Calculated properties

Task: estimate the Stillinger-Weber (force field) result for Cd4Hg2S4TeSe (space group P1) (+3% biaxial strain in the (001) plane).
Answer: energy relative to the unstrained cell 16.29 meV/atom and mean in-plane stress, positive in tension 3.163 GPa